Calculated properties

1. NiSi2Se5F (#1): r2SCAN+rVV10 net magnetic moment μ 0.0 μB per atom
2. ErCrCoSi2 (#129): DFT-PBEsol (remark: 4f moments left out) net magnetic moment μ 0.0 μB per atom
3. Co5Ge (#11): DFT-r2SCAN net magnetic moment μ 1.4 μB per atom
4. MnPdGe2 (#11): DFT-r2SCAN (remark: the magnetic order is undecided) net magnetic moment μ 0.7 μB per atom
5. LaFeSiH (#129): DFT-r2SCAN net magnetic moment μ 0.0 μB per atom
6. Sc4Ru2CdZn (#123): r2SCAN+rVV10 net magnetic moment μ 0.0 μB per atom
7. Mg2VO3 (#139): r2SCAN+U net magnetic moment μ 0.0 μB per atom
8. LiFe5O4F8 (#65): r2SCAN+U net magnetic moment μ 0.0 μB per atom
9. HfRuTaO7 (#71): r2SCAN+rVV10 net magnetic moment μ 0.1 μB per atom
10. LiCaP (#129): LAK net magnetic moment μ 0.0 μB per atom
11. ThNi2Al3 (#191): DFT-r2SCAN net magnetic moment μ 0.0 μB per atom
12. CaCrSi (P4/nmm): DFT-r2SCAN net magnetic moment μ 0.0 μB per atom
13. Ag2CoGe2Te5 (Cm): DFT-r2SCAN net magnetic moment μ 0.0 μB per atom
14. Mg4(CN2)N2 (#62): DFT-r2SCAN net magnetic moment μ 0.0 μB per atom
15. SrScO (#13): DFT-r2SCAN net magnetic moment μ 0.0 μB per atom
16. FeTa3N6 (#8): DFT-r2SCAN net magnetic moment μ 0.0 μB per atom
17. GaAl2MoTe6 (#5): r2SCAN+rVV10 net magnetic moment μ 0.0 μB per atom
18. Sr3ZrSe5 (P21/c): DFT-r2SCAN net magnetic moment μ 0.0 μB per atom
19. ZnPtCrO3 (#1): r2SCAN+U net magnetic moment μ 0.0 μB per atom
20. Sc2Ti3Co3Pd12 (#166): DFT-r2SCAN (remark: the magnetic order is undecided) net magnetic moment μ 0.2 μB per atom
21. Fe5N (C2/c): DFT-r2SCAN net magnetic moment μ 2.3 μB per atom
22. MnTi2F9 (#164): DFT-r2SCAN (remark: the magnetic order is undecided) net magnetic moment μ 0.5 μB per atom
23. SrCrCoPdP3 (#7): DFT-r2SCAN net magnetic moment μ 0.0 μB per atom
24. Zn3Fe2Al4Te12 (#121): DFT-r2SCAN net magnetic moment μ 0.0 μB per atom